According to r2SCAN, a Ge dangling bond (backed by three Ge) with P in place of the Ge near the interface of GeO2 on Ge(001) (1.4 Å into the Ge from interface 2) (remark: one site in one model; not checked against measurements) has a passivation reaction energy (negative if exothermic) exchanging atoms with black P and Ge (Fermi level at mid-gap of Ge) of -0.32 eV.